DFT results

The etch step *OH + *OH → *O + H2O(g) (H2O forming from OH and a neighbouring OH; once the site has reacted with 2 HBr) on bare rutile SnO2(110) (1.29 nm² cell) was studied in HSE06-D3(BJ)//r2SCAN+rVV10 (remark: not checked against measurements; includes a rearrangement after desorption; sensitive to the slab's thickness), where its desorption energy E_des of the volatile product equals 0.76 eV.

Within HSE06-D3(BJ)//r2SCAN+rVV10 with a ωB97M-V cluster correction, the reaction O-SiH(NMe2)2* + NH3 → O-Si(NH2)(NMe2)2* + H2 (co-reactant's ligand exchange; following O-H* + SiH(NMe2)3 → O-SiH(NMe2)2* + HNMe2; the grafted Si is bonded to one O of the surface) on (101) face of α-cristobalite (SiO2) bearing 4.9 single silanols (≡Si–OH) per square nanometre (1.63 nm² cell) (remark: not checked against measurements; includes a rearrangement after desorption) is found to have an E_des of the gas-phase product of -0.39 eV.

Within RPBE//r2SCAN+rVV10, the reaction C2H5* → H* + C2H4(g) (β-hydride elimination; the group's β H atom goes to a surface As atom that is three or more bonds from its site) at two bonded surface atoms (In-C2H5 and bare As) on otherwise uncovered (110) surface of InAs (1.57 nm² cell) (remark: not checked against measurements) is found to have a desorption energy of the gas-phase product of -0.10 eV.

Within rev-vdW-DF2//r2SCAN+rVV10, the etch step (*Si)SiF3 + Br(g) → *Si• + SiBrF3(g) (Br• breaking the last Si-Si back bond; once the site has reacted with 2 F2) on Si(100)-(2×1) slab fully F-capped at the dimers, one F per dimer atom (1.18 nm² cell) (remark: not checked against measurements; its electronic state is in doubt) is found to have a desorption energy of the volatile product of 0.39 eV.

Within r2SCAN+rVV10, the etch step *OH + *OH → *O + H2O(g) (H2O forming from OH and a neighbouring OH; once the site has reacted with 2 HCl) on clean β-Ga2O3(010) surface (1.37 nm² cell) (remark: not checked against measurements; includes a rearrangement after desorption; the surface is metastable, as it has a lower form) is found to have a desorption energy E_des of the volatile product of 1.45 eV.

The reaction O-H* + Hf(NMe2)4 → O-Hf(NMe2)3* + HNMe2 (first ligand exchange) on hydroxylated wurtzite ZnO(10-10) with 3.0 terminal OH, 3.0 bridging OH and 3.0 H2O per nm² (1.34 nm² cell) was studied in r2SCAN+rVV10 (remark: not checked against measurements; includes a rearrangement after desorption), where its desorption energy of the gas-phase product equals 0.09 eV.